r²SCAN+rVV10 run on H/GaAs(110) with 3.0 H atoms nm⁻² adsorbed on the originally clean surface, simulation cell with a 1.35 nm² cross-section parallel to the surface finished: number of broken back bonds per cell = 0
r²SCAN+rVV10 run on partially Br-exchanged GaN(10-10) (6.1 NH2 per nm² replaced by Br), originally with one NH2 on each top Ga and one H on each top N, simulation cell with a 0.99 nm² cross-section parallel to the surface finished: number of broken back bonds per cell = 0
r²SCAN+rVV10 run on initially bare Ru(10-10), after adsorbing 8.7 Br per nm², 0.92 nm² cell (remark: r2SCAN+rVV10's magnetism here may be an artefact) finished: number of broken back bonds per cell = 0
r²SCAN+rVV10 run on I-covered W(110) at a coverage of 3.5 I atoms/nm², starting from the clean surface, simulation cell with a 0.85 nm² cross-section parallel to the surface finished: number of broken back bonds per cell = 0